Simulation summary

## OH-terminated α-cristobalite SiO2(101) bearing 4.9 single Si–OH groups per square nanometer, surface O atom (bonded to H and Si, and to Al of the adsorbate; donating an H bond to O; 0.1 Å below the adsorbate-free surface's top heavy atom) beside intact adsorbed AlI3, adsorbed at an areal density of 0.61/nm²
r2SCAN+rVV10 results
O–H bond length: 0.99 Å
O–Si bond length: 1.70 Å
length of the O-Al bond to the adsorbed species: 1.86 Å
H···O distance as donor D in D–H···O: 1.87 Å

## a-HfO2 (6.7 OH/nm²), surface O atom (bonded to H and Hf, and to Hf of the adsorbate; accepting an H bond from O, donating an H bond to O; 2.3 Å below the adsorbate-free surface's top heavy atom) beside the adsorbed product of the step O-H* + O-Hf(C5H5)(NMe2)2* → (O)2Hf(C5H5)(NMe2)* + HNMe2 (earlier: HfCp(NMe2)3 binds at O-H and loses NMe2 as HNMe2), adsorbed at an areal density of 0.84/nm²
r2SCAN+rVV10 results
remark: one small patch, and a learned potential made the glass; the product may have lower forms
O–H bond length: 0.97 Å
O–Hf bond length: 2.33 Å
length of the O-Hf bond to the adsorbed species: 2.15 Å
accepted H-bond length (H···acceptor, O donor): 1.78 Å
H···O distance as donor D in D–H···O: 2.22 Å